First-principles data

Compound & Case & Method & Remark & Mean bond length of Ti [Å] & Shortest bond of Ti [Å] & Effective coordination number of Ti & Largest displacement of Ti from its ideal site [Å] & Mean bond length of La [Å] & Shortest bond of La [Å] \\
\hline
rutile-type TiO$_{2}$ with 2 substitutional La on the Ti sublattice and 1 vacancy on the O sublattice per 8-formula-unit cell & most stable configuration found, (001)-oriented film, -2% in-plane biaxial strain, P1 symmetry & r2SCAN+rVV10 & not checked against measurements; the rutile cell is partly reconstructed & 1.884 & 1.728 & 4.7 & 0.76 & 2.419 & 2.311 \\